First-principles data

NaY(PO4)F in C2/m, Zr on Y's site, in the growth that favours it most by r2SCAN with HSE06 band edges => midgap formation energy 0.21 eV